(0 0 1)-oriented tetragonal ZrAl3 surface in I4/mmm, #139, outer planes as cut: Al/Zr/Al2/Zr at depths of 0.0/0.1/2.2/4.2 Å, axes: 4.0 × 4.0 × 17.3 Å
functional: optB88-vdW//rev-vdW-DF2
remark: not checked against measurements
work function: 4.3 eV
experiment: ZrAl3 (phase not stated): work function = 3.31 eV (1400 K, approximate)

(10-10)-oriented hexagonal Pd2Si surface in P-62m, #189, outer planes as cut: Pd2Si/Pd/Si/Pd at depths of 0.0/1.5/1.9/2.2 Å
functional: optB88-vdW//rev-vdW-DF2
remark: not checked against measurements
work function: 4.9 eV
experiment: Pd2Si (P-62m): work function = 5.1 eV (approximate mid-value of reported values)